r2SCAN+rVV10 run on P21/m MoTe2(001) on P41212 Ti5Si4(100) finished: W_sep = 1.36 J m-2, shortest nearest-neighbour distance across the interface = 2.70 Å, interfacial contact potential = 0.56 eV
r2SCAN+rVV10 with HSE06 band edges run on cubic YP (100)/cubic Th₃P₄ (100) (remark: this method failed a lab check: a barrier's change between two metals on one substrate) finished: Schottky barrier Φ_n = 0.29 eV, Schottky barrier Φ_p = 0.26 eV
r2SCAN+rVV10 run on P-3m1 BaMg2Sb2(0001) on P21/m Y2S3(10-1) finished: W_sep = 0.71 J m-2, shortest nearest-neighbour distance across the interface = 2.36 Å, dipole potential step across the interface = -0.03 eV
r2SCAN with HSE06 band edges run on Pd3B on H-terminated diamond(110) (remark: this method failed its lab check) finished: Schottky barrier Φ_n = 4.87 eV, Schottky barrier Φ_p = 0.43 eV
r2SCAN+rVV10 with HSE06 band edges run on γ′-Cu₃Al (001)/tetragonal K₂PdCl₄ (111) (remark: this method failed a lab check: a barrier's change between two metals on one substrate) finished: Schottky barrier Φ_n = 0.50 eV, Schottky barrier Φ_p = 2.54 eV
dielectric-dependent PBE0 run on amorphous Y₀.₇Al₀.₃O₁.₀₉N₀.₂₇/GaSb interface (remark: a learned potential made the glass; this method failed its lab check) finished: calculated band-gap energy of the gate insulator = 4.461 eV
r2SCAN+rVV10 run on hexagonal Mg (0001) on top of orthorhombic Sb₂S₃ (100) finished: shortest nearest-neighbour distance across the interface = 2.35 Å, dipole potential step across the interface = -0.63 eV
r2SCAN with HSE06 band edges run on Pt7Cu on ZnO(10-10) (remark: this method failed its lab check) finished: Schottky barrier Φ_n = 0.49 eV, Schottky barrier Φ_p = 2.01 eV